Computed values

formula  method  mean Bader charge of Au [e]  mean Bader charge of Ni [e]
disordered A1 (fcc) phase of Au₀.₉₁₇Ni₀.₀₈₃  r2SCAN meta-GGA  -0.03  0.37